indium(III) phosphide in F-43m, In vacancy at the P-core 90° Shockley partial, Burgers vector 1/6⟨112⟩, line along ⟨110⟩, glide plane (111), core structure: glide set, with the double-period reconstruction, one defect per 16.7 Å of line by dielectric-dependent r²SCAN hybrid on r²SCAN geometries (remark: the same calculation in r2SCAN missed its lab check in Si; includes the potential of a charged line, which depends on the cell; a neighbour fills the vacancy at the core or in the bulk) => segregation energy from the bulk (charge state +1) to the dislocation core (charge state -1), Fermi level at mid-gap, sign chosen so that positive means attraction 1.59 eV
silicon carbide in P63mc, B interstitial at the C core of the vacancy-type Frank partial, 4H polytype, Burgers vector 1/4[0001], line along ⟨11-20⟩, fault plane (0001), lowest core structure found, one defect per 12.3 Å of line by HSE06 on r²SCAN geometries (remark: the same calculation in r2SCAN missed its lab check in Si; the clean core has a lower form, which was corrected for; the core shifts or is rebuilt, so it depends on the defects' spacing) => E_b to the dislocation (E_b > 0 attractive), E_F − E_VBM = 0.74 eV 4.20 eV, E_b to the dislocation (E_b > 0 attractive), E_F − E_VBM = 2.27 eV 6.15 eV